Simulation summary

crystal, symmetry, system, theory, remark, electron band mass [m₀]
Sr3ReH7, P6_3/mmc, "ε_[0001] = -3%, uniaxial", AM05, -, 0.90
NaH2N, I-4, P = 2 GPa, DFT (PBEsol), -, 0.45
ordered W0.5Mo0.5Te2, P-6m2, "(0001) biaxial strain, ε∥ = -2.25%, ε⊥ = 0", DFT-LDA, -, 0.39
ordered Sc0.625In0.375N, Pmm2, +2.4% axial strain along [010] at fixed cross-section, DFT (PBE), -, 0.33
SnWO5, Pmc2_1, "ε_[001] = -1%, uniaxial", r²SCAN+SOC, -, 1.26
Hf2SeSCl4, P4/mmm, -, DFT (PBE), -, 0.58
ordered In0.5Ga0.5Se, R3m, -, PBEsol+D3(BJ), -, 0.08
Y3NbO7, Cmmm, P = 5 GPa, PW91, doubtful, 0.88